- Ga4P3Bi in I-42m, No. 121: r2SCAN meta-GGA shear modulus (Hill average) 47.10 GPa, Young's modulus (Hill average) 116.0 GPa, elastic constant C11 117.0 GPa, elastic constant C12 49.73 GPa, elastic constant C13 49.69 GPa